Simulation summary

Task: estimate the PBEsol result for cubic Ba₂FePbO₆ (space group Fm3̄m) (at 6 GPa) (remark: not the ground state).
Answer: density of states within about 0.2 eV of the Fermi level 0.199 states/eV per atom, spin polarisation near the Fermi level -57.21 % and largest spin moment on one atom 2.578 μB

Q: What does r2SCAN give for tetragonal Zn₄Cu₃ (space group I4/mmm)?
A: The density of states within about 0.2 eV of the Fermi level is 0.225 states/eV per atom.

Task: estimate the PBEsol+SOC result for tetragonal YFeGa (space group P4/nmm).
Answer: density of states within about 0.2 eV of the Fermi level 0.814 states/eV per atom

Task: estimate the LDA result for Zr6N (space group P-31m).
Answer: density of states within about 0.2 eV of the Fermi level 0.942 states/eV per atom

Q: What does HSE06 give for HfTiV2Si4 (space group Pmmm)?
A: The density of states within about 0.2 eV of the Fermi level is 0.421 states/eV per atom.

Q: What does PBEsol give for PtCd7 (space group Fm-3m)?
A: The density of states within about 0.2 eV of the Fermi level is 0.283 states/eV per atom.